Crystal, Symmetry, System, Functional, Remark, Result
monoclinic Pb3ZrTi2O9, No. 8, "neutral Pb monovacancy (VPb) (5-fold site), 30-atom cell, μ_i = μ_i(pure element)", GGA-PBEsol, -, formation energy 4.75 eV
orthorhombic PtNiGe2, No. 26, -, PET-OMat-S (machine-learned potential), -, volume 15.2 Å³ per atom
trigonal cadmium telluride, No. 156, "Bi-on-Te substitution (BiTe), on 1 of 18 sublattice sites", MACE-MPA-0 (machine-learned potential), -, substitution energy 1.36 eV
TaSe2, P63/mmc, "sheet, 3 layers", PBE+D3(BJ), -, mean distance to the nearest neighbour 2.596 Å; height between the outermost atoms 16.09 Å; mean spacing of the layers 6.358 Å
LiBr, I4/mmm, "Te substituting for Br, under +2% of biaxial strain in the (001) plane, 1 in 16", revPBE, -, net spin moment of the cell 1 μB; largest spin moment on one atom 0.658 μB
orthorhombic InGaN2 (010), No. 26, 5.8 Å slab, HSE06@PBE, -, ionization energy 5.99 eV
NaSbTe2, P3m1, "(11-20) surface, 7.8 Å film", GGA-PBEsol, "doubtful: the cells may differ in a second way, such as a distortion that only some of them made, so their differences needn't come from the stated change", electron affinity 4.18 eV
hexagonal TaMoSe4, No. 187, "Br-on-Se substitution (BrSe) (next to 3 Ta), on 1 of 16 sublattice sites", PBE+D3(BJ), -, lattice constant a 3.360 Å; lattice constant c 12.60 Å; mean distance from the doped site to its 3 nearest neighbours 2.674 Å; change in volume per atom 1.016 %
h-TiAl2, -, -, RPBE, -, density of states within about 0.2 eV of the Fermi level 0.427 states/eV per atom
Mg2AsH, P4/mmm, -, PBE+D4, -, density of states within about 0.4 eV of the Fermi level 0.070 states/eV per atom
InAs, Imm2, "neutral Cu interstitial, under +2.25% of biaxial strain in the (110) plane, 32-atom cell, As-rich", PET-OMat-S (machine-learned potential), -, formation energy 0.89 eV
ZrSi4GeN8, I-4, -, GGA-PBEsol, doubtful: it includes the strain energy of another functional's geometry, energy of mixing from Si2GeN4 and ZrSi2N4 in the I-42d structure 79.68 meV/atom
SrAg2, Imma, "(110) surface, 8.2 Å film", AM05, -, work function 2.69 eV
In4Sb3As, P-43m, "neutral As-on-In antisite, 32-atom cell", DFT-LDA, -, calculated gap between filled and empty levels 0.000 eV
GeSi2N4, P21/m, "(010) surface, 5.9 Å film", GGA-PBE, doubtful: it includes the strain energy of another functional's geometry, surface energy 2.32 J/m²
orthorhombic Sn3SiO8, No. 71, "neutral Sn monovacancy (VSn) (site 2 of 2), 36-atom cell, μ_i = μ_i(pure element)", WC, doubtful: it includes the strain energy of another functional's geometry, formation energy 9.99 eV
CuAu-type NiPt (110), -, 5.7 Å slab, WC, -, magnetic moment 0.56 μB per atom
full-Heusler TiCo2Sn (110), -, 6.4 Å slab, GGA-PBEsol, -, work function 4.41 eV
trigonal AlBNP, No. 156, "ε_biaxial = -1%, strain plane (0001) in the ordered-cell basis", GGA-PBEsol, -, calculated widest gap near the Fermi level 1.064 eV; calculated gap between filled and empty levels 1.064 eV
Pt2GeSi, Pmc21, "(010) surface, 6.1 Å film", DFT-LDA, doubtful: it includes the strain energy of another functional's geometry, surface energy 2.11 J/m²
L10 TiGa (110), -, 15.7 Å slab, revPBE, -, work function 3.66 eV
monoclinic Ru2GaP (100), No. 4, 9.5 Å slab, GGA-PBE, -, surface energy 1.89 J/m²
hexagonal Mg2PBr, No. 187, -, HSE06@PBE, -, calculated band gap 1.63 eV
monoclinic NbMoAs2 (010), No. 11, 3.5 Å slab, DFT-LDA, -, calculated band gap 0.00 eV